Simulation summary

trigonal MnGeN<sub>2</sub> (P3m1), -1% biaxial strain in the (0001) plane by PBEsol (remark: not the ground state) => mean density of states in a window of roughly ±0.2 eV centred on E<sub>F</sub> 0.480 states/eV per atom, ⟨v<sub>F</sub>⟩ 2.660 10⁵ m/s, degree of spin polarisation around E<sub>F</sub> -50.24 %, max. atomic spin moment m<sub>s</sub> 2.191 μB; vs experimental value: unstrained MnGeN2 (Pna21): ordered moment = 3.5 μB (for Mn, 298 K)
monoclinic SnAuAg<sub>2</sub> (Pm) by r2SCAN => mean density of states in a window of roughly ±0.2 eV centred on E<sub>F</sub> 0.275 states/eV per atom
B11 CuTi, +1.6% uniaxial strain along [100], other dimensions held by AM05 => mean density of states in a window of roughly ±0.2 eV centred on E<sub>F</sub> 0.636 states/eV per atom, ⟨v<sub>F</sub>⟩ 3.701 10⁵ m/s
monoclinic MoW<sub>2</sub>Si<sub>6</sub> (C2/m), +1% biaxial strain in the (001) plane, other dimensions held by PBEsol (remark: doubtful: the average over energy may be far from the value at the Fermi level itself, and can even change the other way) => mean density of states in a window of roughly ±0.2 eV centred on E<sub>F</sub> 0.090 states/eV per atom
monoclinic Al<sub>3</sub>Ga<sub>2</sub> (C2/m), -3.6% biaxial strain in the (001) plane by PBE => mean density of states in a window of roughly ±0.2 eV centred on E<sub>F</sub> 0.415 states/eV per atom, mean in-plane stress σ<sub>∥</sub> (positive = tensile) -2.310 GPa
rhombohedral Nb<sub>3</sub>Ti<sub>2</sub>N<sub>5</sub> (R-3m), -0.5% biaxial strain in the (11-20) plane by PBE => mean density of states in a window of roughly ±0.2 eV centred on E<sub>F</sub> 0.450 states/eV per atom, energy relative to the unstrained structure 0.885 meV per atom, mean in-plane stress σ<sub>∥</sub> (positive = tensile) -2.768 GPa
Sr2Hg4TlIn (R-3m), -1.2% uniaxial strain along [0001] by PBE => mean density of states in a window of roughly ±0.2 eV centred on E<sub>F</sub> 0.532 states/eV per atom, energy relative to the unstrained structure 0.331 meV per atom, stress along the uniaxial loading direction (positive for tension) -0.343 GPa
TiMo3N4 (P-6m2), +1.5% biaxial strain in the (0001) plane by PBEsol => mean density of states in a window of roughly ±0.2 eV centred on E<sub>F</sub> 0.478 states/eV per atom
PtNiGeSi (Pmn21), +2.4% biaxial strain in the (100) plane, other dimensions held by PW91 (remark: doubtful: the k-mesh, or the interpolation on it, may be too coarse) => mean density of states in a window of roughly ±0.2 eV centred on E<sub>F</sub> 0.337 states/eV per atom
orthorhombic Al<sub>4</sub>CoIr (Cmmm), +1.5% uniaxial strain along [100] by AM05 => mean density of states in a window of roughly ±0.2 eV centred on E<sub>F</sub> 0.425 states/eV per atom
VNbO4 (Cmmm), -1% biaxial strain in the (100) plane by PBE => mean density of states in a window of roughly ±0.2 eV centred on E<sub>F</sub> 0.535 states/eV per atom, degree of spin polarisation around E<sub>F</sub> 82.92 %, max. atomic spin moment m<sub>s</sub> 1.547 μB, energy relative to the unstrained structure 3.663 meV per atom, mean in-plane stress σ<sub>∥</sub> (positive = tensile) -4.971 GPa
rhombohedral MnMo (R-3m) by PW91 (remark: not the ground state) => mean density of states in a window of roughly ±0.2 eV centred on E<sub>F</sub> 1.237 states/eV per atom, ⟨v<sub>F</sub>⟩ 3.892 10⁵ m/s, degree of spin polarisation around E<sub>F</sub> 4.23 %, max. atomic spin moment m<sub>s</sub> 1.734 μB
hexagonal FeMnIn<sub>2</sub>O<sub>6</sub> (P-6m2), +3.38% shear strain between [0001] and [1-100] by PBE (remark: doubtful) => mean density of states in a window of roughly ±0.2 eV centred on E<sub>F</sub> 0.129 states/eV per atom, degree of spin polarisation around E<sub>F</sub> -21.93 %
trigonal Ta<sub>2</sub>GeSn (P3m1) by PBE => mean density of states in a window of roughly ±0.2 eV centred on E<sub>F</sub> 1.320 states/eV per atom, ⟨v<sub>F</sub>⟩ 3.166 10⁵ m/s
trigonal NiMn<sub>2</sub>S<sub>2</sub>Se (P3m1) by revPBE (remark: doubtful) => mean density of states in a window of roughly ±0.2 eV centred on E<sub>F</sub> 0.426 states/eV per atom, degree of spin polarisation around E<sub>F</sub> 30.37 %, max. atomic spin moment m<sub>s</sub> 4.009 μB
trigonal AgSbI<sub>4</sub> (P3m1) by PBE+D3(BJ) (remark: doubtful) => mean density of states in a window of roughly ±0.2 eV centred on E<sub>F</sub> 0.233 states/eV per atom